Simulation summary

We ran r2SCAN+rVV10 on C10H9N3O3 in P-1 and found that its ⟨V_Bader⟩(C) is 9.2 Å^3, its ⟨V_Bader⟩(H) is 4.7 Å^3, its ⟨V_Bader⟩(O) is 16.3 Å^3 and its ⟨V_Bader⟩(N) is 12.3 Å^3.